First-principles data

[transition-state theory on r2SCAN+rVV10] bare (111) face of copper, dimethylbis(methylcyclopentadienyl)hafnium adsorbed, supercell area 1.48 nm², p_gas = 10 Pa: log10 of the equilibrium fractional coverage of the molecular (non-dissociated) precursor state at 250 °C, ignoring its reactions = -2.4
[ωB97M-V//r2SCAN+rVV10] amorphous HfO2 with 6.7 OH per nm², reaction O-H* + HfCl4 → O-HfCl3* + HCl at a full inhibitor layer of benzotriazole (bound by benzotriazole + OH* → C6H4N3* + H2O; 4.2 per nm²), less one molecule per cell,, 1.19 nm² cell (remark: not checked against measurements; an unconfirmed saddle; one patch of a glass that a learned potential made): apparent barrier (transition state vs. separated reactants) = -0.34 eV, surface reaction barrier starting from the adsorbed state = 0.97 eV, increase in TS energy caused by the inhibitor, relative to the uninhibited surface, each at its best site = 1.27 eV
[transition-state theory on optB88-vdW//r2SCAN+rVV10] bare W(110), bis(ethylcyclopentadienyl)ruthenium adsorbed on a full inhibitor layer of aniline (bound by aniline → C6H6N* + ½ H2; 2.7 per nm²), less one molecule per cell,, 1.48 nm² cell (remark: not checked against measurements; with estimated vibrations): Arrhenius Ea for molecular desorption at 250 °C = 1.07 eV, decadic logarithm of the molecular desorption rate constant in s⁻¹ at 150 °C = 5.5, decadic logarithm of the molecular desorption rate constant in s⁻¹ at 250 °C = 7.9, decadic logarithm of the molecular desorption rate constant in s⁻¹ at 350 °C = 9.6
[optB88-vdW//r2SCAN+rVV10] clean TiN (100) facet, reaction Mn(iPr-amd)2 → Mn(iPr-amd)* + iPr-amd* (Mn(iPr-amd)2 = bis(N,N'-diisopropylacetamidinato)manganese) at a full inhibitor layer of aniline (bound by aniline → C6H6N* + ½ H2; 4.5 per nm²), 1.78 nm² of surface per supercell (remark: not checked against measurements; a structure isn't fully relaxed; a surface atom is drawn up, over an unknown barrier; from a constrained structure, not a true saddle): apparent barrier (transition state vs. separated reactants) = 6.40 eV, surface reaction barrier starting from the adsorbed state = 7.39 eV, increase in TS energy caused by the inhibitor, relative to the uninhibited surface, each at its best site = 8.07 eV
[transition-state theory on r2SCAN+rVV10] amorphous Al2O3 surface with an OH density of 7.2 nm⁻², reaction C4H11O3Si* + H2 → Si(nBu)(OH)3 + H* at a full inhibitor layer of butyltrihydroxysilane (bound by Si(nBu)(OH)3 + OH* → SiC4H11O3* + H2O; 3.6 per nm²), supercell area 1.11 nm², p_gas = 10 Pa (remark: this method missed its lab check on layers' densities and losses; one patch of a glass that a learned potential made; the slab has a lower form): log10 of the rate coefficient for desorption of the gaseous product in s⁻¹ at 250 °C = 9.3, log10 of the reaction probability at 250 °C = -24.9
[transition-state theory on r2SCAN+rVV10] methylated amorphous SiO2 (a model of SiOCH), with 2.8 Si-CH3 and 1.4 OH per nm², reaction O-H* + Si(NCO)4 → O-Si(NCO)3* + HNCO, 1.45 nm² cell, gas at 10 Pa (remark: this method missed its lab check on sticking probabilities; one patch of a glass that a learned potential made; the slab may have a lower form): Arrhenius activation energy referenced to the adsorbed state at 250 °C = 1.37 eV, log10 of the attempt frequency for reaction from the adsorbed state in s⁻¹ at 250 °C = 12.8, log10 of the first-order rate constant for reaction of the adsorbed species, in s⁻¹, at 250 °C = -0.4, log10 of the reverse rate constant in s⁻¹ at 250 °C = -4.5, log10 of the reaction probability at 250 °C = -12.0
[transition-state theory on r2SCAN+rVV10] amorphous Si3N4 surface with 4.3 NH2 nm⁻² and 4.3 NH nm⁻², tricarbonyl(trimethylenemethane)ruthenium adsorbed on a full inhibitor layer of 1,2-ethanedithiol (bound by ethanedithiol + NH2* → C2H5S2* + NH3; 3.4 per nm²), 1.16 nm² of surface per supercell (remark: not checked against measurements; one patch of a glass that a learned potential made; the reference layer relaxed to a lower form; the slab has a lower form; with estimated vibrations): decadic logarithm of the molecular desorption rate constant in s⁻¹ at 150 °C = 12.6
[optB88-vdW//r2SCAN+rVV10] bare (0001) face of ruthenium, reaction Ru(tmm)(CO)3 → Ru(tmm)(CO)2* + CO* (Ru(tmm)(CO)3 = tricarbonyl(trimethylenemethane)ruthenium) at a full inhibitor layer of 1,2-ethanedithiol (bound by ethanedithiol → C2H5S2* + ½ H2; 3.2 per nm²), less one molecule per cell,, 1.57 nm² of surface per supercell (remark: not checked against measurements; other bonds change too): ΔE_rxn (separated reactants → adsorbed products) = -2.03 eV
[optB88-vdW//r2SCAN+rVV10] amorphous WO3 with 4.1 OH per nm² (a model of tungsten's native oxide), carrying the product of O-H* + RuCp2 → O-Ru(C5H5)* + CpH, reaction Ru(C5H5)* + H2 → RuH(C5H5)* + H* (with that H on an atom that held the fragment), 1.46 nm² cell (remark: not checked against measurements; one patch of a glass that a learned potential made; the path was followed in a higher electronic state; the precursor's own reaction is doubtful): surface reaction barrier starting from the adsorbed state = 1.28 eV, apparent barrier (transition state vs. separated reactants) = 1.17 eV, ΔE_rxn (separated reactants → adsorbed products) = 0.87 eV
[transition-state theory on r2SCAN+rVV10] hydroxylated monoclinic ZrO2 (-111) surface with a bridging OH density of 4.5 nm⁻², reaction O-H* + Ru(acac)3 → O-Ru(acac)2* + Hacac (Ru(acac)3 = tris(acetylacetonato)ruthenium), supercell area 1.33 nm², p_gas = 10 Pa (remark: this method missed its lab check on sticking probabilities; a lower, reacted state exists; an upper limit; crowded by its periodic images): log10 of the net rate per site in s⁻¹ at 150 °C, for this reaction in the absence of competing ones = 1.1, log10 of the net rate per site in s⁻¹ at 250 °C, for this reaction in the absence of competing ones = 0.0, log10 of the net rate per site in s⁻¹ at 350 °C, for this reaction in the absence of competing ones = -0.7, log10 of the net rate per site in s⁻¹ at 450 °C, for this reaction in the absence of competing ones = -1.2
[optB88-vdW//r2SCAN+rVV10] hydroxylated (0001) face of hexagonal wurtzite ZnO with OH in bridging positions at 5.6 groups per nm², reaction O-H* + Ru(EtCp)2 → O-Ru(EtCp)* + EtCpH (Ru(EtCp)2 = bis(ethylcyclopentadienyl)ruthenium), 1.08 nm² of surface per supercell (remark: r2SCAN+rVV10 missed its lab check on barriers; a higher saddle may lie on the way; the polar slab has an unscreened field): surface reaction barrier starting from the adsorbed state = 1.80 eV, apparent barrier (transition state vs. separated reactants) = 0.60 eV
[r2SCAN+rVV10] clean NiAl (110) facet, reaction C4H9S* → C4H9* + S* at a full inhibitor layer of butanethiol (bound by BuSH → C4H9S* + ½ H2; 6.5 per nm²), 0.92 nm² of surface per supercell: net Bader charge of the reacting Ni atom at the TS = -0.75 e, net Bader charge of the reacting C atom at the TS = -0.14 e, net Bader charge of the reacting S atom at the TS = -0.90 e